{"formula": "Ba3Cu2O6", "sg": "I4/mmm", "xc": "r2SCAN meta-GGA", "total magnetic moment per atom [μB/atom]": 0.00}
{"formula": "Hg4Li8PbSn3Te16", "sg": "P-4m2", "xc": "r2SCAN+rVV10", "total magnetic moment per atom [μB/atom]": 0.00}
{"formula": "LiMoO6V", "sg": "P21/m", "xc": "r2SCAN+rVV10", "total magnetic moment per atom [μB/atom]": 0.00}
{"formula": "AgRhSiY", "sg": "Cmcm", "xc": "DFT (PBEsol)", "total magnetic moment per atom [μB/atom]": 0.00}
{"formula": "Ca3Sc4O9", "sg": "C2/m", "xc": "HSE06 hybrid DFT", "total magnetic moment per atom [μB/atom]": 0.00}
{"formula": "Lu2Hf2O7", "sg": "C2/m", "xc": "HSE06 hybrid DFT", "total magnetic moment per atom [μB/atom]": 0.00}
{"formula": "ordered Sn0.5Si0.5O2", "sg": "I41md", "xc": "r2SCAN meta-GGA", "total magnetic moment per atom [μB/atom]": 0.00}
{"formula": "Hf3O24V8Zn", "sg": "P-1", "xc": "HSE06 hybrid DFT", "remark": "the magnetic order is undecided", "total magnetic moment per atom [μB/atom]": 0.17}
{"formula": "Al2OSi", "sg": "R-3m", "xc": "r2SCAN meta-GGA", "total magnetic moment per atom [μB/atom]": 0.00}
{"formula": "HfV26", "sg": "Im-3m", "xc": "r2SCAN meta-GGA", "total magnetic moment per atom [μB/atom]": 0.00}
{"formula": "C2F5N2Sb", "sg": "Cmcm", "xc": "r2SCAN+rVV10", "total magnetic moment per atom [μB/atom]": 0.00}
{"formula": "ordered K0.25Li0.75NbO2", "sg": "P-3m1", "xc": "r2SCAN meta-GGA", "total magnetic moment per atom [μB/atom]": 0.00}